| compound | symmetry | method | remark | result |
|---|---|---|---|---|
| Ni₅Co | #65 | HSEsol | - | net magnetic moment μ 0.99 μ_B/atom |
| Ca3YPt4Cd2 | C2 | r2SCAN+SOC | doubtful: it includes the strain energy of another functional's geometry | heat of formation -0.91 eV atom⁻¹ |
| BiAuOSe | Cmme | DFT-PBEsol | - | ΘD (elastic) 206.1 K |
| AgPt₄Ca | #216 | DFT-PBEsol | - | D(E) averaged from about 0.2 eV below to about 0.2 eV above EF 0.576 states/eV per atom; GH 74.48 GPa; VRH-averaged elastic modulus E 195.3 GPa; elastic constant C11 248.4 GPa; elastic constant C12 134.5 GPa; elastic constant C44 89.13 GPa |